Simulation summary

Calculations on a (001) thin film of CoCr<sub>3</sub> (thickness ≈ 8 Å, indexed as {110} in the underlying cubic cell) with DFT-LDA (remark: doubtful) yield a D(E) averaged from about 0.2 eV below to about 0.2 eV above E<sub>F</sub> of 1.308 states/eV per atom, an electron spin polarization in an energy window around E<sub>F</sub> of 28.48 % and a maximum site-projected spin moment of 1.215 μ_B. With r²SCAN+D3(BJ), we obtain for a neutral Vac<sub>Mg</sub> center (site 2 of 4) in Mg<sub>8</sub>YZn<sub>4</sub> (space group #12) (simulation box of 52 atoms) a D(E) averaged from about 0.4 eV below to about 0.4 eV above E<sub>F</sub> of 0.328 states/eV per atom. With DFT (PBEsol), we obtain for the (101) surface of PdAuIn4 (space group P4/mmm) (14.9 Å film) a work function φ of 4.11 eV. Calculations on Hg<sub>4</sub>O<sub>8</sub>Sr<sub>3</sub>Zn (space group #166) with HSE06+BSE yield an E<sub>B</sub> of the lowest-lying direct exciton of 0.834 eV and a BSE refractive index at 589 nm of 2.121. With DFT (r2SCAN), we obtain for the (111) surface plane of NpH<sub>2</sub> (neptunium dihydride) (space group #225) (film thickness 5.9 Å) (remark: not the ground state) a work function φ of 3.29 eV. Calculations on the (010) surface plane of Mg<sub>2</sub>N<sub>3</sub>Ta (space group #12) (film thickness 9.2 Å) with WC (remark: doubtful: it includes the strain energy of another functional's geometry) yield a surface formation energy of 3.13 J/m2. With HSE03, we obtain for a neutral Sb<sub>S</sub> center (2-fold site) in a sheet of Sb<sub>2</sub>S<sub>3</sub> (antimony(III) sulfide) (simulation box of 30 atoms) (remark: doubtful) an electron affinity of 4.53 eV. Calculations on a neutral Vac<sub>Cu</sub> center (site 1 of 2) in Cu<sub>2</sub>MgO<sub>8</sub>P<sub>2</sub> (space group #5) (52-atom supercell, referenced to the pure elements) with DFT (PBEsol) (remark: doubtful: two programs disagree under PBEsol) yield a formation energy E<sub>f</sub> of 1.45 eV. With DFT (r2SCAN), we obtain for the (110) surface of SrCaO2 (space group P4/mmm) (12.4 Å film) a surface formation energy of 0.61 J/m2. With DFT-LDA, we obtain for the (101) surface of WNi4 (space group I4/m) (11.9 Å film) a D(E) averaged from about 0.2 eV below to about 0.2 eV above E<sub>F</sub> of 0.903 states/eV per atom. Calculations on a neutral Li interstitial in LiAg3I4 (space group I-42m) (32-atom cell, from the pure elements) with SevenNet-l3i5 (machine-learned potential) yield a formation energy E<sub>f</sub> of -1.15 eV. With DFT (PBEsol), we obtain for a Sr<sub>La</sub> center (6-fold site) in La<sub>3</sub>NbO<sub>7</sub> (space group #20) (8.33% Sr substitution) a theoretical max. energy gap near E<sub>F</sub> of 3.051 eV and a theoretical energy separation between the highest filled and lowest empty states of 0.000 eV. In the lab, undoped La3NbO7 (phase not stated) shows a band gap of 3.9 eV (powder). With DFT (PBEsol), we obtain for Hf<sub>2</sub>In (space group #11) (remark: doubtful: it relaxed to a cell whose proportions differ from the given one's by over 8%) a compression modulus of 112 GPa. Calculations on SbSc<sub>4</sub>Te<sub>3</sub> (space group #25) with DFT (r2SCAN) yield a theoretical electronic band gap of 0.00 eV. With r²SCAN+D4, we obtain for the (010) surface plane of Se<sub>2</sub>TeZn<sub>3</sub> (space group #9) (film thickness 6.1 Å) a theoretical minimum direct band gap of 2.478 eV. With DFT (r2SCAN), we obtain for the (110) surface plane of Hf<sub>5</sub>Ru<sub>4</sub>V (space group #123) (film thickness 6.8 Å) an average nearest-neighbor distance of 2.736 Å, a geometric slab thickness excluding atomic radii of 4.669 Å and a minimum distance between any two atoms of 2.672 Å. With DFT (r2SCAN), we obtain for a neutral Vac<sub>Ir</sub> center in B2 IrSc (space group #221) (simulation box of 32 atoms) a mean outward displacement of first-shell atoms from the defect site of -0.054 Å and a maximum host-atom displacement Δr<sub>max</sub> of 0.054 Å. With DFT (PBEsol), we obtain for a neutral Si<sub>Fe</sub> center (site 1 of 4) in Fe<sub>15</sub>Si (space group #221) (simulation box of 32 atoms) a D(E) averaged from about 0.4 eV below to about 0.4 eV above E<sub>F</sub> of 0.960 states/eV per atom, an electron spin polarization in an energy window around E<sub>F</sub> of 12.64 %, a net spin magnetisation per cell of 56.42 μ_B and a maximum site-projected spin moment of 2.313 μ_B. With hybrid DFT (HSE06), we obtain for a (100) thin film of HfRhSi (~13 Å thick, outermost Hf replaced by Zr) a D(E) averaged from about 0.2 eV below to about 0.2 eV above E<sub>F</sub> of 0.361 states/eV per atom. Calculations on an Al<sub>Pt</sub> center (next to 11 Cu and 1 Pt) in Cu<sub>8</sub>Pt<sub>3</sub> (space group #12) (1 out of 9) with MACE-MPA-0 (machine-learned potential) yield an energy of substitution of -0.62 eV. With DFT (PBEsol), we obtain for a (100) thin film of Sn<sub>2</sub>YZn (thickness ≈ 9 Å) a D(E) averaged from about 0.2 eV below to about 0.2 eV above E<sub>F</sub> of 0.530 states/eV per atom. Calculations on Hf<sub>2</sub>Te<sub>6</sub>V (space group #12) with HSE06+D3(BJ) (remark: doubtful: it includes the strain energy of another functional's geometry) yield an E<sub>form</sub> of -0.79 eV/atom. Calculations on a Cr<sub>V</sub> center in N<sub>4</sub>Nb<sub>2</sub>TaV (space group #187) (1 out of 4) with r²SCAN+rVV10 yield a D(E) averaged from about 0.4 eV below to about 0.4 eV above E<sub>F</sub> of 0.152 states/eV per atom. With DFT (PBEsol), we obtain for LaNa<sub>2</sub>S<sub>2</sub>Te<sub>2</sub>Y (space group #10) (remark: doubtful) a CBM effective mass of 0.46 m0.